DFT results

Q: What does PBEsol give for the cubic KSF(1 1 0) surface (8.6 Å thick film)?
A: The surface energy per unit area is 0.19 J m⁻².

Q: What does r2SCAN+D3(BJ) give for a (001) thin film of AgCuSn (approx. thickness 13 Å, Sb instead of the outermost Sn) (remark: doubtful)?
A: The DOS near E_F (about ±0.2 eV) is 0.332 states/eV per atom.

Q: What does PW91 give for the InMnNi2(1 1 0) surface (Fm-3m) (6.4 Å thick film)?
A: The DOS near E_F (about ±0.2 eV) is 0.745 states/eV per atom, the degree of spin polarisation around E_F is -20.91 % and the max. atomic spin moment m_s is 3.729 μ_B.

Q: What does r2SCAN+SOC give for the Al2CuIr(1 1 0) surface (Cmme) (6.5 Å thick film)?
A: The DOS near E_F (about ±0.2 eV) is 0.471 states/eV per atom.

Q: What does PBE give for the ordered Sn0.5Ge0.5(1 0 0) surface (Fmmm) (11.0 Å thick film)?
A: The E_vac − E_F is 4.10 eV.

Q: What does PBE give for Cu2InAlO4 (P-3m1)?
A: The average volume per atom is 12.2 Å3/atom.

Q: What does r2SCAN+D4 give for a neutral fluorine vacancy in ClCs2F (R-3m) (-1.2% biaxial epitaxial strain on (0001) (ordered-phase indexing), 28-atom simulation cell, elemental phases as reference) (remark: doubtful: it includes the strain energy of another functional's geometry)?
A: The ΔE_f is 6.60 eV.

Task: estimate the PBEsol result for Zn2SiGeAs4 (I-4).
Answer: ΔH_f -0.15 eV atom⁻¹